Computed values

GaTi3N2 [No. 194] was studied in r2SCAN, quasi-harmonic to first order, where its αV/3 at 300 K (r2SCAN) equals 8.0 ppm/°C, its r²SCAN mean coefficient of linear thermal expansion (CLTE) between 300 and 1000 K equals 9.3 ppm/°C, its average Grüneisen parameter at 300 K (r2SCAN) equals 1.62 and its thermal pressure coefficient αK_T at 300 K calculated with r²SCAN equals 4.56 MPa/K.
Within r2SCAN, quasi-harmonic to first order, sodium nitride [No. 62] is found to have an αV/3 at 300 K (r2SCAN) of 41.7 ppm/°C, an average Grüneisen parameter at 300 K (r2SCAN) of 1.09 and a thermal pressure coefficient αK_T at 300 K calculated with r²SCAN of 2.32 MPa/K.